When an interstitial metal atom, Ti, in organosilicate low-k dielectric (SiCOH) with [CH3]/[Si] = 2/3 (mean of per-cell minimum-energy sites) is calculated with r2SCAN meta-GGA (remark: not checked against measurements; the glass is a bond-switching model), the (2+/+) double donor level above the valence band is 2.59 eV and the (+/0) donor level above the valence band is 3.93 eV.
When the gas-phase insertion WH2Cp2 + SiHCl → WH(SiH2Cl)Cp2 is calculated with ωB97X-D3(BJ), the d(W–H) of the broken bond in the product is 3.40 angstrom, the Mayer bond order (MBO) of the cleaved W–H bond in the product is 0.00, the W–Si internuclear separation for the product's new bond is 2.48 angstrom, the Mayer bond order (MBO) of the newly formed W–Si bond in the product is 0.95, the Si–H internuclear separation for the product's new bond is 1.49 angstrom and the Mayer bond order (MBO) of the newly formed Si–H bond in the product is 0.95.
We ran r2SCAN-D4//ωB97X-D3(BJ) on the product complex of the gas-phase ligand exchange Hf(N(CH3)2)4 + AlI3 → Hf(N(CH3)2)3I + Al(N(CH3)2)I2 (singlet spin state) (remark: not checked against measurements) and found that its ΔH(298 K) relative to separated reactants is -249.9 kJ mol⁻¹.
When the etch step (*GeH)(*Si)2Si(OH) + HF(g) + H2O(g) → (*GeH)(*Si)SiF(OH) + *SiH + H2O(g) (HF breaking the Si-Si back bond, with H2O as the proton's relay) on Si0.5Ge0.5(100) with coadsorbed OH (on every dimer Si) and H (on every dimer Ge) in an alternating-side pattern along the row (silicon atom with starting bonds of 1.66 Å to oxygen, 2.35 and 2.36 Å to silicon and 2.47 Å to germanium, losing the 2.35 Å bond, 1.22 nm² simulation cell) is calculated with RPBE//r2SCAN+rVV10 (remark: r2SCAN+rVV10 missed its lab check on barriers; one random arrangement of the alloy; other bonds change too), the E(TS) − E(adsorbed reactants) is 1.78 eV, the TS energy relative to isolated reactants is 1.16 eV, the reverse activation barrier with respect to the adsorbed final state is 1.32 eV and the largest forward energy span between any two states of the reaction profile, including desorption is 1.78 eV.
We ran LAK ΔSCF on r2SCAN geometries on an O atom (bonded to 1 H at 1.01 Å, 1 Ti at 2.05 Å and 2 Hf at 2.33 to 2.34 Å; bonded to the added H; 2.2 Å into the monoclinic HfO2(010) from the electrode's outer plane) at H on O's site (2.0 Å into the monoclinic HfO2(010) from the electrode's outer plane) in a stack of stack of HfO2 (monoclinic, (010) orientation) between TiN(001) electrodes with its oxygen content raised by 7.5 atoms/nm² (remark: atoms' shifts narrowly missed their lab check; one small model of the interface; includes a wider rearrangement of the stack; atoms move off their sites) and found that its O 1s BE shift vs. the same atom without the defect is 1.57 eV.
We ran HSE06 on r2SCAN geometries on an O atom (bonded to 1 In, 1 Ga and 2 Zn; 3.32 Å from the defect) at an O vacancy (charge 0; the missing O was bonded to 1 Ga and 3 Zn; nearest metals Zn at 1.4 Å, Ga at 1.6 Å, Zn at 2.4 Å, Zn at 2.6 Å and Zn at 3.3 Å) in non-crystalline In–Ga–Zn oxide with [In]:[Ga]:[Zn] = 1:3:6 (remark: such values missed their lab check; a learned potential made the glass; includes a lasting rearrangement of the glass) and found that its oxygen-17 quadrupolar coupling C_Q is 1.55 MHz.
We ran LC-ωPBE-D3(BJ)/SMD//B3LYP-D4 on aqueous-phase scission of the titanium–oxygen bond in Ti(OH)2F-OTi(OH)3 (a molecular model for TiO2) by H2O2 (whose oxygen–oxygen bond stays intact) (3 additional explicit H₂O, etchant at 1 mol L⁻¹, path starting with binding of the new group at the metal center) (remark: this method missed its lab check; includes the metal's uptake of water; the metal may hold too few waters; forms with a further bridge, which can be much lower, were left out) and found that its free energy of intermediate 3 with respect to the isolated reactants at 25 °C (bond not yet cleaved, metal bearing a new group other than water) is -35.2 kJ mol⁻¹, its Gibbs free energy of the fourth transition state (Ti-O bond cleavage) relative to the separated reactants at 25 °C is -2.6 kJ mol⁻¹ and its ΔG(separated reactants → product complex) at 25 °C is -11.4 kJ mol⁻¹.
We ran r2SCAN+rVV10 on the reaction O-ZnMe* + H2O → O-Zn(OH)* + CH4 (co-reactant's ligand exchange; following O-H* + ZnMe2 → O-ZnMe* + CH4; the grafted Zn is bonded to one O and one OH of the surface) on hydroxylated rutile SnO2(110), with 4.7 terminal OH and 4.7 bridging OH per nm² (1.29 nm² cell) (remark: not checked against measurements; sensitive to the slab's thickness) and found that its ΔE_ads before reaction (negative if bound) is -0.91 eV and its reaction energy ΔE, separated reactants → separated products, at the most favorable site found is -0.52 eV.
We ran r2SCAN+rVV10 on layered hexagonal (held flat) AlN with Hf on 6.25% of the cation sites and compensating vacancies on 2.08% of the cation sites (clamped to the wurtzite phase's (0001) plane at -3% biaxial strain, one quasi-random Al44Hf3N48 cell) and found that its effective coordination of Al atoms is 3.2, its mean interatomic distance from Al to its bonded neighbors is 1.765 angstrom, its effective coordination of Hf atoms is 4.1, its mean interatomic distance from Hf to its bonded neighbors is 1.975 angstrom, its effective coordination of N atoms is 3.1 and its mean interatomic distance from N to its bonded neighbors is 1.772 angstrom.
When the formation of [Hf(H3SiO4)(OH)2(H2O)3]⁺(aq) from [Hf(H3SiO4)(OH)(H2O)5]²⁺(aq) with release of H⁺ and H2O into solution (ligand, in any protonation state: silicate) is calculated with r2SCAN-D4/SMD//B3LYP-D4 with 12 explicit outer waters (remark: the same calculation in ωB97M-V/SMD missed its lab check; the method's mean absolute error on like measurements is 2.6 log units), the pK_a at 25 °C is -1.7.
When a Ti–Ca defect pair (Ti(Hf)–Ca(Hf)) in monoclinic hafnium oxide (charge -1, spin 1/2, about C1 symmetry, nucleus: Hf with 7 O at 2.02 to 2.28 Å, 2.15 Å from the atom with the most spin) is calculated with r2SCAN on HSE06 geometries (remark: this charge is never the stable one), the spin density integrated over the atom's Voronoi cell is -0.002 electrons.
When a single oxygen vacancy with 2 extra H near the amorphous HfO2/amorphous SiO2 heterointerface (model 2) (1.0 angstroms inside the HfO2 (amorphous) from interface 1) is calculated with HSE06 hybrid DFT (remark: one site in one model; a lower structure may be missing; the passivant doesn't stay bonded at the defect; a nearby site is lower; a lower state of another sort isn't counted; not checked against measurements), the dissociation energy into 2 separate interstitial H atoms 5.0 Å into amorphous HfO2 (positive if bound), Fermi level at the valence band maximum of amorphous HfO2 is -0.77 eV and the dissociation energy into 2 separate interstitial H atoms 5.0 Å into amorphous HfO2 (positive if bound), Fermi level at midgap in amorphous HfO2 is -0.77 eV.